DFT results

Calculations on Si3PON5 [Pc, No. 7] with r²SCAN yield a ΔE_f of -1.3 eV/atom.

Calculations on AgMgBeAlTe4 [I-4, No. 82] with r²SCAN+rVV10 yield an incompressibility of 49 GPa.

Calculations on LuBiCl6 [Amm2, No. 38] with r²SCAN yield a net spin moment of 0.0 μB/atom.

With r²SCAN, we obtain for CoRhP (210) [F-43m, No. 216] (treated as non-magnetic) an E_surf of 2.1 J m-2.

With HSE, we obtain for MgZn4S5 [Cmc2_1, No. 36] a calculated E_g (direct) of 3.70 eV.

Calculations on Ra8Hg4Sn3Bi [P4/mmm, No. 123] with r²SCAN yield a density of 8.01 g/cm^3, an E_hull (compound itself excluded from the hull) of 80 meV per atom, a cohesive energy E_c of 2.22 eV/atom and a total DOS at the Fermi energy of 0.53 per eV per atom.

Calculations on Cd3Te2S [Cmc21] with HSE06 with spin-orbit coupling where it matters, at 300 K yield a hole density-of-states effective mass (HSE06) of 1.01 m_0 and a density of states effective mass for electrons m_de with the HSE06 hybrid functional of 0.12 m_0.

With r²SCAN, we obtain for PtAl4 [C2/m] a ΔE_f of -0.6 eV/atom.